Calculations on the reaction O-H* + MoF6 → O-MoF5* + HF at a full inhibitor layer of bis(dimethylamino)dimethylsilane (bound by SiMe2(NMe2)2 + H* → SiC4H12N* + C2H7N; 1.8 per nm²) on a-Al2O3 (7.2 OH/nm²) (1.11 nm² cell) with r²SCAN+rVV10 (remark: one patch of a glass that a learned potential made; the slab has a lower form) yield a dTS(H–F), reacting atoms of 1.11 Å, a dTS(Mo–O), reacting atoms of 1.92 Å, a dTS(O–H), reacting atoms of 1.22 Å and a dTS(Mo–F), reacting atoms of 2.31 Å.
With r²SCAN+rVV10, we obtain for the reaction O-H* + MoF6 → O-MoF5* + HF at a full inhibitor layer of (dimethylamino)trimethylsilane (bound by SiMe3(NMe2) + H* → SiC3H9* + C2H7N; 2.8 per nm²) on a-SiO2 (4.1 OH/nm²) (1.45 nm² cell) (remark: one patch of a glass that a learned potential made; the slab has a lower form) a dTS(H–F), reacting atoms of 1.05 Å, a dTS(Mo–O), reacting atoms of 2.02 Å, a dTS(O–H), reacting atoms of 1.31 Å and a dTS(Mo–F), reacting atoms of 2.24 Å.